Computed values

Crystal & Symmetry & Method & Remark & Average DOS within approximately ±0.4 eV of the Fermi level [states/eV per atom] & Spin polarisation in the vicinity of the Fermi level [%] & max. atomic spin moment ms [μ_B] \\
\hline
orthorhombic TiBr2I & #63 & LDA & doubtful: the cell's symmetry or starting geometry may have kept it from a lower structure & 1.193 & 11.56 & 0.121 \\